{"formula": "the reaction CNH* → NH* + C* on Mo(321)", "xc": "rev-vdW-DF2", "remark": "not checked against measurements", "reaction energy (each species adsorbed separately) [eV]": -0.77}
{"formula": "InGaZnO4", "sg": "P2/m, No. 10", "case": "iridium incorporated on the gallium sublattice, cation-ordered cell, M = 1 μB at charge +1, M = 2 μB at charge 0", "xc": "DD-r2SCAN", "mass-weighted displacement ΔQ between the charge states (+1/0) [amu^½ Å]": 2.35, "largest displacement of an atom between the charge states (+1/0) [Å]": 0.22}
{"formula": "gas-phase dissociative ionization e⁻ + ZrCp(NH2)3 → ZrCp(NH2)2⁺ + NH2 + 2 e⁻", "xc": "r2SCAN-D4//ωB97X-D3(BJ)", "remark": "not checked against measurements", "thermochemical threshold energy at 0 K [eV]": 9.46}
{"formula": "the reaction Al(CH3CH(CH2)CH3)F2* → Al(CH3CH(CH2)CH3)F* + F* on Al-terminated RuAl(100)", "xc": "rev-vdW-DF2", "Al-F distance in the transition state (breaking bond) [Å]": 3.33, "magnitude of the transition state's imaginary frequency (rigid slab) [cm-1]": 103, "net Bader charge on the adsorbate in the transition state [e]": -0.69, "zero-point correction to the forward barrier [eV]": -0.02}